First-principles data

Q: What does DD-RSH-CAM give for W substituting for Al (WAl) in ordered Ga<sub>0.25</sub>Al<sub>0.75</sub>P (space group P-43m) (alloy with an ordered atomic arrangement)?
A: The nearest-neighbor W-P distance (charge state +2) is 2.33 Å, the W displacement from the ideal lattice site, charge state +2 is 0.02 Å, the nearest-neighbor W-P distance (charge state 0) is 2.36 Å, the W displacement from the ideal lattice site, charge state 0 is 0.01 Å, the nearest-neighbor W-P distance (charge state -1) is 2.34 Å and the W displacement from the ideal lattice site, charge state -1 is 0.01 Å.